Calculated properties

With PBEsol+DMFT, we obtain for ZrTi2CuO (I4/mcm) (on the lattice of ZrTi2PdO) a largest long-lived d-shell local moment in the paramagnetic state of 0.311 μ_B, a largest instantaneous d-shell magnetic moment of 1.628 μ_B and a quasi-particle mass in units of the bare band mass of 1.306.